Simulation summary

r²SCAN gives Ta at the Σ9 (114)[1-10] symmetric tilt grain boundary in fcc Cu (substituting for Cu on the boundary plane, one solute atom per 1.08 nm²) (remark: this method missed its lab check) a segregation energy from a substitutional site in bulk Cu (negative if bound) of -0.01 eV.